Calculated properties

HISS run on an O vacancy near the interface of orthorhombic HfO2(100) on amorphous SiO2, 1.8 Å into the orthorhombic HfO2 from interface 1, total charge 0, reaction: the O vacancy + H2 → 2 H on its cations (remark: one path at one site in one model; an end point may not be fully relaxed; not checked against measurements) finished: energy of the initial state with respect to the neutral site plus free H2 = 0.09 eV
RPBE run on an O vacancy near the interface of SiO2 on the polar faces of 4H-SiC (model 3), 0.7 Å into the amorphous SiO2 from interface 1, the Si face, (0001), of 4H-SiC against SiO2, total charge 0, reaction: among the atoms of Si-Si + H2, a step that breaks H-H and forms Si-H and Si-H (remark: one path at one site in one model; not checked against measurements) finished: energy of the initial state with respect to the neutral site plus free H2 = 0.12 eV, E_FS relative to neutral site + H2(g) = -1.35 eV
r2SCAN+rVV10 run on oxygen vacancy near the interface of (0001)-oriented GaN with Al2SiO5, 0.8 Å into the amorphous Al2SiO5 from interface 1, the Ga face, (0001), of GaN against Al2SiO5, total charge 0, reaction: the O vacancy + H2 → 2 H on its cations (remark: one path at one site in one model; the reactants have a lower arrangement; not checked against measurements) finished: energy of the initial state with respect to the neutral site plus free H2 = 0.82 eV